[PBEsol] CuZn(11-20) surface in R-3m, #166, 6.6 Å film: surface energy σ = 1.55 J/m^2
[PBE] Pb4Hf2ZrNbO12 in I4/mmm (remark: doubtful): DOS within ~0.4 eV of EF = 0.201 states/eV per atom
[revPBE] InCu3O2 in R-3m, #166, V_O⁰ center, 24-atom cell, from the pure elements: defect formation enthalpy ΔHf = 2.01 eV
[r2SCAN] ZrTiGe2Si2 in C2: DOS within ~0.4 eV of EF = 0.331 states/eV per atom
[PBE+D3(BJ)] ZrNCl in R-3m, neutral Zr interstitial, 24-atom cell, from the pure elements: defect formation enthalpy ΔHf = 2.40 eV
[r2SCAN+rVV10] Sr2SnZrO6 in I4/m, #87: calculated band gap = 4.76 eV
[PBEsol] Hf3N2O3 in Cmcm, #63, C_N center, 25% C (remark: doubtful): cell spin magnetic moment = 0.187 μ_B, largest local magnetic moment (spin contribution) = 0.081 μ_B
[HSE06@PBE] NaCl-type TlBr(110) surface, 18.6 Å film: E_vac − E_CBM = 2.83 eV